Computed values

crystal; symmetry; functional; result
Sc3CuZn; No. 63; r2SCAN; "second-order elastic constant C44 56.7 GPa; second-order elastic constant C55 35.0 GPa; second-order elastic constant C66 54.3 GPa"
Mg2TiAl5; No. 139; r2SCAN; "second-order elastic constant C11 155 GPa; second-order elastic constant C12 53.6 GPa; second-order elastic constant C13 48.5 GPa; second-order elastic constant C33 145 GPa; second-order elastic constant C44 31.8 GPa; second-order elastic constant C66 86.6 GPa"
C24H28N2; No. 2; r2SCAN+rVV10; "second-order elastic constant C45 -1.9 GPa; second-order elastic constant C46 -0.3 GPa; second-order elastic constant C56 0.6 GPa"
Zr2Rh3Pt3; Pmmm; r2SCAN; "second-order elastic constant C44 146 GPa; second-order elastic constant C55 145 GPa; second-order elastic constant C66 146 GPa"
Zr2CuGeSi3; Cmcm; r2SCAN; "second-order elastic constant C44 110 GPa; second-order elastic constant C55 117 GPa; second-order elastic constant C66 111 GPa"
ordered Sr0.5Ca0.5Ag; No. 51; r2SCAN; "second-order elastic constant C11 54.8 GPa; second-order elastic constant C12 27.9 GPa; second-order elastic constant C13 28.4 GPa; second-order elastic constant C22 43.0 GPa; second-order elastic constant C23 24.1 GPa; second-order elastic constant C33 45.9 GPa"
Pb2(HF2)(PF6)F2; No. 2; r2SCAN+rVV10; "second-order elastic constant C44 19.6 GPa; second-order elastic constant C55 23.9 GPa; second-order elastic constant C66 10.3 GPa; second-order elastic constant C14 -3.0 GPa; second-order elastic constant C15 0.0 GPa; second-order elastic constant C16 6.1 GPa"
CaLu2O4; No. 227; r2SCAN; "second-order elastic constant C11 176 GPa; second-order elastic constant C12 107 GPa; second-order elastic constant C44 67.9 GPa"
RbWF6; P-1; r2SCAN+U; "second-order elastic constant C24 -3.0 GPa; second-order elastic constant C25 1.9 GPa; second-order elastic constant C26 -2.8 GPa; second-order elastic constant C34 -1.2 GPa; second-order elastic constant C35 -0.8 GPa; second-order elastic constant C36 2.4 GPa"
NiCrV4O12; P1; r2SCAN+U; "second-order elastic constant C45 -4.4 GPa; second-order elastic constant C46 -4.5 GPa; second-order elastic constant C56 -1.4 GPa"
Rb3AuPb4; No. 59; r2SCAN; "second-order elastic constant C44 5.1 GPa; second-order elastic constant C55 5.2 GPa; second-order elastic constant C66 5.5 GPa"
NaTiO(AsO4); No. 14; r2SCAN; second-order elastic constant C46 14.2 GPa
ordered W0.25Mo0.75TeS; No. 187; r2SCAN+rVV10; "second-order elastic constant C11 175 GPa; second-order elastic constant C12 53.7 GPa; second-order elastic constant C13 11.4 GPa; second-order elastic constant C33 48.7 GPa; second-order elastic constant C44 16.5 GPa"
LaSc2P3; No. 164; r2SCAN; "second-order elastic constant C11 159 GPa; second-order elastic constant C12 49.1 GPa; second-order elastic constant C13 59.9 GPa; second-order elastic constant C33 157 GPa; second-order elastic constant C44 68.3 GPa; second-order elastic constant C14 15.9 GPa"
lithium hexafluorozirconate; No. 15; r2SCAN; "second-order elastic constant C44 55.3 GPa; second-order elastic constant C55 49.0 GPa; second-order elastic constant C66 40.3 GPa; second-order elastic constant C15 -19.7 GPa; second-order elastic constant C25 2.4 GPa; second-order elastic constant C35 -21.2 GPa"
Ti2PdZn5; No. 139; r2SCAN; "second-order elastic constant C11 166 GPa; second-order elastic constant C12 95.4 GPa; second-order elastic constant C13 102 GPa; second-order elastic constant C33 167 GPa; second-order elastic constant C44 94.1 GPa; second-order elastic constant C66 67.3 GPa"